| Crystal | Symmetry | Case | Theory | Remark | Binding energy to the dislocation (positive if they attract, Fermi level at mid-gap, charge 0 at the core and +1 in the bulk) [eV] | Binding energy to the dislocation (positive if they attract, charge +1) [eV] | Binding energy to the dislocation (positive if they attract, charge -1) [eV] |
|---|---|---|---|---|---|---|---|
| SiC | F-43m, #216 | F_i at the 90° C-core Shockley partial, Burgers vector 1/6⟨112⟩, line along ⟨110⟩, glide plane (111), core structure: glide set, with the double-period reconstruction, one defect per 12.3 Å of line | r2SCAN meta-GGA | this method missed its lab check in Si | 3.32 | 3.12 | 2.34 |